{"compound": "O_i near the SiO₂/Al₀.₂₅Ga₀.₇₅N interfaces (polar faces of Al₀.₂₅Ga₀.₇₅N)", "system": "5.1 Å into the Al0.25Ga0.75N from interface 2, the N face, (000-1), of Al0.25Ga0.75N against SiO2, bonded to 2 Al + 2 Ga at charge +2, bonded to 3 Al at charge -2, Fermi level at the VBM of Al0.25Ga0.75N, against O2 molecules", "method": "HSE06 hybrid DFT", "remark": "one site in one model; not converged with the cell's size; not checked against measurements", "ΔH_f (q = -2) [eV]": 6.23}
{"compound": "polar o-phase (Pca21) Hf₀.₅Zr₀.₅O₂ (001) layer between two grounded Si-terminated CoSi₂ (001) contacts", "system": "8 cation planes thick, ordered alloy, fluorite-type CoSi2 strained to fit the film, abrupt single-domain model, polarization counted from cubic fluorite, with 1/2 O removed for each outermost cation at its top interface, at the top electrode", "method": "RPBE on r²SCAN+rVV10 geometries", "remark": "the same calculation in r2SCAN+rVV10 missed its lab check; the electrode is strained by up to 5.1%; includes any change in the interface's bonding", "change in the interfacial barrier E_C − E_F on ferroelectric switching (P away from minus toward the electrode) [eV]": 0.42}